{"formula": "polar orthorhombic (Pca21) ZrO2 with Sc on 6.25% of the cation sites and compensating vacancies on 1.56% of the O sites", "case": "(001) film at -1% biaxial strain, one quasi-random Zr30Sc2O63 cell", "xc": "DFT (LDA)", "remark": "not checked against measurements", "calculated band gap Eg (counting any defect levels) [eV]": 3.4}
{"formula": "gaseous Br2⁻", "case": "doublet, anion of: bromine", "xc": "ωB97X-D3(BJ)", "zero-point energy [eV]": 0.010, "harmonic wavenumber (ωe) [cm^-1]": 164}
{"formula": "bare Mo(110)", "case": "reaction MoOF4 → MoOF3* + F* at a full inhibitor layer of butanethiol (bound by BuSH → C4H9S* + ½ H2; 5.9 per nm²), 1.54 nm² cell, gas at 10 Pa", "xc": "transition-state theory on optB88-vdW//r²SCAN+rVV10", "remark": "not checked against measurements; from a constrained structure, not a true saddle; its electronic state is in doubt; the inhibitors move aside, over an unknown barrier; the top may be a constrained point on the way into the layer; with estimated vibrations", "log10 of the reverse rate constant in s⁻¹ at 400 °C": -0.2}
{"formula": "Ga-doped W(100) (one substitutional dopant, site 3.1 Å below the surface)", "xc": "r²SCAN+rVV10 on rescaled rev-vdW-DF2 geometries", "remark": "the same calculation in rev-vdW-DF2 missed its lab check on pure metals", "substitution energy of Ga for W (Ga referenced to gas-phase GaH3 minus 3/2 H2, W to solid W) [eV]": -0.90, "segregation energy E_seg with respect to the same type of site at a depth of 4.6 Å (negative if this site is favoured) [eV]": -0.41}
{"formula": "OH/H-terminated GaAs(110) (one OH on each surface Ga, one H on each surface As)", "case": "band of the bend of AsH bonded to three Ga (12 modes per cell), 1.4 nm² per periodic cell", "xc": "rev-vdW-DF2", "intensity-weighted band centre (harmonic) [cm^-1]": 520}
{"formula": "β-Si3N4(0001) with 6.0 × 10¹⁴ cm⁻² OH and 6.0 × 10¹⁴ cm⁻² NH", "case": "reaction O-H* + HfI4 → O-HfI3* + HI, A = 1.50 nm², P = 10 Pa", "xc": "transition-state theory on r²SCAN+rVV10", "remark": "not checked against measurements; the slab has a lower form", "−kB d ln k_des/d(1/T) of the gaseous product at 250 °C [eV]": 0.34, "log10 of the pre-exponential of the product desorption step in s⁻¹ at 250 °C": 14.6, "log10 k_des (k_des in s⁻¹) for the gaseous product at 250 °C": 11.4}
{"formula": "gaseous InMeCl", "case": "name: chloro(methyl)indium", "xc": "binary-encounter-Bethe (BEB) theory on Hartree-Fock orbitals with an ωB97M-V threshold", "remark": "not checked against measurements", "total electron ionization (EI) cross-section maximum [Å²]": 10.4, "electron energy at the ionization cross section maximum [eV]": 70}
{"formula": "Si2Cl6 on am-Al2O3 with a surface OH concentration of 7.2×10¹⁴ cm⁻²", "case": "molecular adsorption, coverage 0.90 nm⁻²", "xc": "rev-vdW-DF2//r²SCAN+rVV10", "remark": "not checked against measurements; one small patch, and a learned potential made the glass; the surface is metastable, as it has a lower form; a bond of the surface opens", "ΔE_ads (negative means binding) [eV]": -1.13}
{"formula": "gas-phase dissociation P(OEt) → P + OEt", "xc": "CCSD(T)//ωB97X-D3(BJ)", "remark": "not checked against measurements; a structure keeps a stray imaginary mode", "bond strength (BDE, 0 K) [eV]": 3.21}
{"formula": "gas-phase reaction GaH2(OtBu) → GaH2 + OtBu", "xc": "a collision-limit estimate on PBE0-D3(BJ)", "remark": "not checked against measurements", "maximum possible log10 k∞ at 200 °C, k∞ in s⁻¹": -23.1, "maximum possible log10 k∞ at 300 °C, k∞ in s⁻¹": -15.9, "maximum possible log10 k∞ at 400 °C, k∞ in s⁻¹": -10.8}
{"formula": "trigonal ZrCu2P2", "sg": "P-3m1, #164", "case": "r²SCAN geometry", "xc": "r²SCAN with spin–orbit coupling", "ballistic conductance per unit area across the (0001) plane [×10¹⁵ S/m²]": 0.214, "ballistic conductance per unit area across the (10-10) plane [×10¹⁵ S/m²]": 0.157, "ballistic conductance per unit area across the (11-20) plane [×10¹⁵ S/m²]": 0.154, "ballistic conductance per unit area across the (10-11) plane [×10¹⁵ S/m²]": 0.170}
{"formula": "4H-SiC", "sg": "P63mc", "case": "interstitial C, 4H polytype, charge -2, on the C site with 4 Si at 1.89 Å, atom: Si with 5 C at 1.84 to 1.97 Å, 2.0 Å from the defect", "xc": "PBEsol ΔSCF on r²SCAN geometries", "remark": "such values missed their lab check; the frozen core may make Si's shifts 10 to 20% too large", "Si 2p BE shift referenced to the same crystallographic site in the pristine host [eV]": -1.05, "Si 2p binding energy minus its site-averaged value in the defect-free lattice [eV]": -1.02}
{"formula": "bare Ru(0001) versus methylated amorphous SiO2 (a model of SiOCH), with 2.8 Si-CH3 and 1.4 OH per nm²", "case": "initial uptake of (2,4-dimethylpentadienyl)(ethylcyclopentadienyl)ruthenium after the inhibitor bis(dimethylamino)dimethylsilane (100 Pa; a layer with a one-molecule gap in each cell wherever it stays, which leaves SiOCH with none), precursor at 10 Pa", "xc": "transition-state theory on rev-vdW-DF2//r²SCAN+rVV10 (no better than guessing on published processes)", "remark": "this method missed its lab check on sticking probabilities; first steps on ideal surfaces, not a film's selectivity; one patch of a glass that a learned potential made; the slab may have a lower form; this approach missed its lab check on selectivity; uptake on Ru(0001) may be too high; uptake on SiOCH may be too low", "decadic logarithm of the uptake rate ratio r(Ru(0001))/r(SiOCH) at 250 °C": 10.9, "decadic logarithm of the uptake rate ratio r(Ru(0001))/r(SiOCH) at 350 °C": 9.6}
{"formula": "NH3-assisted In-O hydrolysis step in aqueous etching of In2O3 (modeled by the In(OH)2(H2O)-OIn(OH)2(H2O) cluster)", "case": "with 3 extra water molecules treated explicitly, 1 mol L⁻¹ etchant, via hydrolysis", "xc": "LC-ωPBE-D3(BJ)/SMD//B3LYP-D4", "remark": "this method missed its lab check; the metal has fewer neighbors than in many solids, so may react far more easily than its film; the metal may hold too few waters; ωB97M-V's barriers on metals are below measured ones; forms with a further bridge, which can be much lower, were left out", "Gibbs free energy barrier at 25 °C (largest rise from the reactants or any preceding minimum) [kJ mol⁻¹]": 37.1, "lg(k/s⁻¹) per bond from Eyring theory at 25 °C and c(etchant) = 1 mol/L": 6.3}
{"formula": "reaction between surface-bound NH and O that leaves OH and N adsorbed on a δ-Ni2Si(100) surface terminated by nickel (Miller indices for b < a < c)", "xc": "r²SCAN+rVV10//rev-vdW-DF2", "remark": "the same calculation in rev-vdW-DF2 missed its lab check", "energy barrier measured from the isolated adsorbed reactants [eV]": 0.74}
{"formula": "(101) twin interface in NiSi (MnP type)", "xc": "DFT-PBEsol", "remark": "not checked against measurements; a lower structure may exist", "work of separation into two free surfaces [J/m2]": 3.77}
{"formula": "decomposition of chemisorbed or physisorbed CH3NH2 to surface-bound CH2NH2 and H on Co/Si-terminated CoSi2(110)", "xc": "harmonic transition-state theory on r²SCAN+rVV10//rev-vdW-DF2", "remark": "the same calculation in rev-vdW-DF2 missed its lab check on barriers", "base-10 logarithm of the forward reaction rate constant in s⁻¹ at 200 °C": 1.9, "base-10 logarithm of the forward reaction rate constant in s⁻¹ at 300 °C": 3.6, "base-10 logarithm of the forward reaction rate constant in s⁻¹ at 400 °C": 4.9, "log₁₀(k_−1/s⁻¹), reverse step, per site with θ = 1 for each reacting adsorbate, T = 300 °C": 3.1, "log10 of the fraction of gas-phase collisions with the surface that lead to reaction at 300 °C": -2.2}
{"formula": "Y-for-Hf substitution at the (110)-plane 180° ferroelectric domain wall in o-phase (Pca2_1) HfO2", "case": "with the tetragonal pattern reversed and the polar layers in register, charge -1, defect at (0, 0, 0) of the non-polar parent's cell, one defect per 73 Å² of wall", "xc": "LDA on r²SCAN+rVV10 geometries", "remark": "not checked against measurements; uncorrected for its images' field, which can attract the wall", "energy of attraction between the defect and the domain wall (negative if they repel) [eV]": 0.043, "abs(E_domain 1 − E_domain 2) of the defect [eV]": 0.001}
{"formula": "indium-doped Si3Ge (P-4m2) with [In_Ge] = 1.5×10²¹ cm⁻³ (12.5% of that sublattice)", "case": "neutral dopants arranged periodically in an ordered alloy, fixed undoped r2SCAN cell, without spin-orbit interaction", "xc": "TASK on r²SCAN geometries", "remark": "not checked against measurements", "number of delocalised holes introduced per dopant": 1}
{"formula": "a-In-Ga-O (cation ratio In:Ga = 1:1)", "case": "O atom (bonded to 3 In and 1 Ga; 2.54 Å from the defect) at interstitial H (charge -1; as a hydroxyl; nearest metals In at 2.6 Å, In at 2.7 Å, Ga at 2.8 Å, In at 2.8 Å and In at 3.0 Å)", "xc": "DFT-r2SCAN", "remark": "such values missed their lab check; a learned potential made the glass; the structure isn't a minimum in HSE06; metals trap two of the electrons, and in HSE06 such forms are almost never as stable as charge +1; includes a lasting rearrangement of the glass", "nuclear quadrupole coupling constant C_Q of ¹⁷O [MHz]": -2.21, "electric field gradient asymmetry parameter": 0.72}
{"formula": "a-In-Zn-O (cation ratio In:Zn = 2:1)", "case": "In atom (neighbours O at 2.04, 2.10, 2.12, 2.21 and 2.24 Å; nearest metal In at 3.21 Å; 3.35 Å from the defect) at an O vacancy holding two H (charge +1; as two H on metals; the missing O was bonded to 3 In and 1 Zn; nearest metals In at 2.2 Å, In at 2.2 Å, In at 2.5 Å, Zn at 2.6 Å and In at 3.3 Å)", "xc": "LAK on r²SCAN geometries", "remark": "a learned potential made the glass; the structure isn't a minimum in HSE06; this form is never the stable one in HSE06", "atomic s spin population ρs in the PAW sphere [electrons]": -0.001, "p contribution to the atom's net spin in its projector augmented-wave (PAW) sphere [electrons]": 0.003, "d contribution to the atomic spin moment inside the PAW sphere [electrons]": 0.002}
{"formula": "aqueous cleavage of the Si-O bond of Si(OSiH3)2(OH)-OSiH3 (a cluster model of SiO2) by water (helped by acetic acid)", "case": "associative pathway, 3 additional explicit waters, etchant concentration 1 mol/L", "xc": "r²SCAN-D4/SMD//B3LYP-D4", "remark": "this method missed its lab check", "G(reactant complex) − G(separated reactants) at 25 °C [kJ mol⁻¹]": 10.9, "Gibbs free energy change at 25 °C from the separated reactants to transition state 1 (Si-O bond-forming step) [kJ mol⁻¹]": 61.1, "free energy ΔG of the reaction intermediate referenced to infinitely separated reactants (adduct, 25 °C) [kJ mol⁻¹]": 52.2, "Gibbs free energy ΔG at 25 °C of the second transition state, involving cleavage of the Si–O bond and 2 hydrogen transfers, referenced to infinitely separated reactants [kJ mol⁻¹]": 71.1, "Gibbs energy ΔG of the post-reactive complex relative to the reactants at infinite separation (25 °C) [kJ mol⁻¹]": 22.5}
{"formula": "α-cristobalite SiO2(101) with 4.9 single silanols per nm²", "case": "etch step (*O)3SiF + FNO(g) → (*O)2SiF2 + *ONO (FNO breaking the Si-O back bond), 1.63 nm² cell", "xc": "RPBE//r²SCAN+rVV10", "remark": "not checked against measurements", "pre-reaction adsorption energy, negative for a bound state [eV]": -0.13, "ΔE from the separated reactants to the product [eV]": 1.17}
{"formula": "initially bare m-HfO2(-111) after substitution of 10.7 O/nm² by 2 F per O removed", "case": "removal of one surface atom as HfF4(g), 1.31 nm² slab cell", "xc": "HSE06//r²SCAN+rVV10", "remark": "not checked against measurements; a rebuilt layer, which a real surface needn't reach; an upper bound", "ΔE_rem (minimum over sites found, any ligands supplied by the surface) [eV]": 2.55}